Calculated properties

We ran B3LYP-D4/C-PCM with no outer waters on aqueous [FeI(H2O)5]⁺ (octahedral, quintet) and found that its Fe-I distance is 2.817 Å, its length of the shortest Fe–OH₂ bond is 2.150 Å and its longest Fe–water bond distance is 2.186 Å.